orthorhombic InLuPt2 [Imm2]; DFT-r2SCAN; calculated band gap 0.00 eV
monoclinic ClF3O [Cm]; DFT-HSE06; calculated band gap 5.42 eV
orthorhombic ClH2LuO2 [Pnma]; r2SCAN+D4; calculated band gap 5.40 eV
tetragonal LaNTa8 [P4/nmm]; DFT-r2SCAN; calculated band gap 0.00 eV
triclinic CsO6PS [P1]; DFT-HSE06; calculated band gap 7.12 eV
Rb2SiF6 [Fm-3m]; GW (G0W0 from r2SCAN); calculated band gap 12.70 eV
trigonal Hf2S6Si [P-31m]; DFT-HSE06; calculated band gap 1.17 eV
rhombohedral Ag4Ba2PbS5 [R-3m]; DFT-HSE06; calculated band gap 1.35 eV